Task: estimate the HSE result for the (001) surface of Cd4SnS5 (I4/mmm) (13.6 Å film) (remark: doubtful: it includes the strain energy of another functional's geometry).
Answer: surface energy 0.36 J/m2

Q: What does MS-PBEl give for the (100) surface of Hf2Ni2Au (P4/mbm) (10.4 Å film) (remark: doubtful: it includes the strain energy of another functional's geometry)?
A: The surface energy is 2.15 J/m2.

Q: What does SevenNet-l3i5 (machine-learned potential) give for the (11-20) surface plane of IrCo2 (P-6m2, No. 187) (3.9 Å slab) (remark: not the ground state)?
A: The surface energy is 2.72 J/m2.

Q: What does GGA-PBEsol give for the (110) surface of Au4GeBi2 (P21/m) (9.0 Å film)?
A: The surface energy is 0.43 J/m2.